* SrMg₆Al₂ (P4/mmm, tetragonal), +1.5% biaxial strain in the (001) plane, other dimensions held: HSE06 calculated band gap Eg 0.00 eV
* Zn2SSe (Cm): HSE06@PBE calculated band gap Eg 2.49 eV
* KSc₂NbO₆ (R3, rhombohedral): HSE06 calculated band gap Eg 5.17 eV
* Sc₂FeVO₆ (R3, rhombohedral), -2.4% biaxial strain in the (0001) plane, other dimensions held: HSE06 (remark: doubtful) calculated band gap Eg 1.98 eV